First-principles data

According to DFT-HSE06, OsPSb in #31 has a computed E<sub>g</sub> of 0.91 eV.
At the PET-OMAD-S (machine-learned potential) level, Hf2RePt in P4/mmm shows a second-order elastic constant C<sub>44</sub> of 87.50 GPa, a Poisson's ratio ν<sub>H</sub> in the Hill approximation of 0.310, a polycrystalline P-wave velocity of 4.166 km/s, a speed of sound (shear waves, polycrystal) of 2.188 km/s and a Debye temperature from elastic constants of 281.3 K.
According to evGW0@PBEsol, CO2 in Pa-3 has a computed E<sub>g</sub> of 11.21 eV.
According to HSE03, AlGeMn<sub>2</sub> in #123 has a net spin moment of 1.52 Bohr magnetons per atom.
At the r2SCAN+SOC level, Ti4InN2S in P-6m2 (remark: doubtful: it includes the strain energy of another functional's geometry) shows a formation energy of -1.50 eV per atom.
At the optPBE-vdW level, Al<sub>2</sub>C<sub>3</sub>V<sub>5</sub> in #166 (applied [1-100]–[11-20] shear of +4.5%) shows a density of states within about 0.2 eV of the Fermi energy of 0.527 states/eV per atom.
According to DFT-PBEsol, NbO<sub>6</sub>Ti<sub>2</sub> in #149 has a V/N of 10.6 Å3/atom.
According to optPBE-vdW, Ta4MoRuC2N4 in Cm has a density of states within about 0.4 eV of the Fermi energy of 0.446 states/eV per atom.
At the r2SCAN+rVV10 level, Al<sub>8</sub>CaY<sub>3</sub> in #160 (under biaxial strain of -1% in the (0001) plane) shows a density of states within about 0.4 eV of the Fermi energy of 0.497 states/eV per atom.
According to SevenNet-0 (machine-learned potential), La2Hf2O5Se2 in I4/mmm (-1.5% biaxial strain in the (001) plane) has an energy relative to the unstrained structure of 3.964 meV/atom and an average in-plane stress (σ<sub>xx</sub> + σ<sub>yy</sub>)/2 (tensile > 0) of -2.294 GPa.
According to DFT-r2SCAN, InN<sub>2</sub>SiTi<sub>4</sub> in #187 has a density of states within about 0.2 eV of the Fermi energy of 0.507 states/eV per atom.
At the SOGGA level, GeMnVW in #216 (remark: not the ground state; doubtful) shows a lowest q = 0 optical phonon frequency ν<sub>opt</sub> (minus sign if imaginary) of 169.8 1/cm.
At the DFT-PBEsol level, Hf<sub>2</sub>N<sub>2</sub>Se in #194 (under biaxial strain of +0.8% in the (0001) plane) shows an average electron effective mass of 0.43 m_0.
At the MEAM (force field) level, CrNi<sub>3</sub> in #47 (+1.5% (001) biaxial strain, out-of-plane dimension fixed) shows an energy relative to the unstrained structure of 6.537 meV/atom and an average in-plane stress (σ<sub>xx</sub> + σ<sub>yy</sub>)/2 (tensile > 0) of 6.006 GPa.
At the DFT-PBEsol level, CoPd4Ni2Cu in P4mm shows a compression modulus of 204 GPa.
At the r2SCAN+D3(BJ) level, CuPSeTe in #160 (remark: doubtful: it includes the strain energy of another functional's geometry) shows a formation energy of 0.10 eV per atom.
At the MACE-MPA-0 (machine-learned potential) level, CsLaLiO<sub>6</sub>Ru in #216 shows a lowest q = 0 optical phonon frequency ν<sub>opt</sub> (minus sign if imaginary) of -222.9 1/cm.
At the SevenNet-l3i5 (machine-learned potential) level, Be<sub>2</sub>MgS<sub>5</sub>Zn<sub>2</sub> in #160 shows a second-order elastic constant C<sub>44</sub> of 23.36 GPa, a Poisson's ratio ν<sub>H</sub> in the Hill approximation of 0.325, a polycrystalline P-wave velocity of 6.233 km/s, a speed of sound (shear waves, polycrystal) of 3.172 km/s and a Debye temperature from elastic constants of 401.0 K.
According to DFT-HSE06, AgNi<sub>2</sub>Sn in #40 has a formation energy of 0.03 eV per atom.
According to BLYP, Pb<sub>6</sub>SSe<sub>6</sub>Sn<sub>2</sub>Te in #44 (remark: doubtful: it includes the strain energy of another functional's geometry) has a formation energy of -0.54 eV per atom.
At the DFT-HSE06 level, As<sub>2</sub>Ga<sub>5</sub>N<sub>3</sub> in #5 (remark: doubtful) shows a hole effective mass (harmonic mean over directions) of 0.316 m_0.
According to DFT-r2SCAN, AgCaS<sub>2</sub> in #123 has a ρ<sub>calc</sub> of 4.237 g/cm³, a mean distance to the closest neighbouring atom of 2.749 Å, a lattice parameter along the a axis of 3.888 Å, a lattice parameter c of 5.497 Å and a ⟨d⟩ from the S site to its 6 NNs of 2.749 Å.
According to PET-MAD-S 1.6 (machine-learned potential), zinc titanium nitride (ZnTiN<sub>2</sub>) in #141 (remark: without LO-TO splitting) has an ω<sub>max</sub>(Γ) of 534 1/cm.
According to PET-MAD-S 1.6+D3(BJ) (machine-learned potential), Cd<sub>3</sub>HgSe<sub>2</sub>Te<sub>2</sub> in #156 has a compression modulus of 44 GPa.
At the DFT-r2SCAN level, Bi<sub>5</sub>InTa<sub>3</sub> in #191 (under biaxial strain of -3% in the (10-10) plane) shows a density of states within about 0.2 eV of the Fermi energy of 0.487 states/eV per atom, an energy relative to the unstrained structure of 15.34 meV/atom and an average in-plane stress (σ<sub>xx</sub> + σ<sub>yy</sub>)/2 (tensile > 0) of -3.046 GPa.
At the DFT-PBEsol level, Al<sub>5</sub>AsGa<sub>3</sub>P<sub>7</sub> in #160 shows a hole effective mass (harmonic mean over directions) of 0.359 m_0.
At the DFT-r2SCAN level, Co<sub>3</sub>NiSi<sub>6</sub>Ta<sub>2</sub> in #160 shows a density of states within about 0.4 eV of the Fermi energy of 0.327 states/eV per atom.
According to r2SCAN+rVV10, CoPt<sub>12</sub>Re<sub>3</sub> in #123 (remark: doubtful: it includes the strain energy of another functional's geometry) has a formation energy of 0.03 eV per atom.
According to r2SCAN+rVV10, ScTa2Ga4 in I4/mmm has a density of states within about 0.2 eV of the Fermi energy of 0.349 states/eV per atom.
According to DFT-HSE06, C<sub>10</sub>H<sub>14</sub>O<sub>4</sub>Pt in #2 (at 6 gigapascals) has a computed smallest valence-to-conduction band gap at the same k-point of 3.188 eV.
At the HSE06+D3(BJ) level, NbS<sub>2</sub>Se<sub>2</sub>Sn in #160 (at 3 gigapascals) shows a density of states within about 0.2 eV of the Fermi energy of 0.426 states/eV per atom.
According to WC, lanthanum stannate pyrochlore (uniaxial strain ε = -1% along [001]) has a hole effective mass (harmonic mean over directions) of 1.047 m_0.